Calculated properties

When Sr2As2O3Se2 (#15) is calculated with r²SCAN, the density ρ is 4.56 g cm⁻³, the energy above the convex hull of competing phases is 43 meV per atom and the cohesive energy Ec is 4.36 eV atom⁻¹.
When CrWO4 (I41md) is calculated with r²SCAN, the density ρ is 7.80 g cm⁻³, the energy above the convex hull of competing phases is 76 meV per atom and the cohesive energy Ec is 6.08 eV atom⁻¹.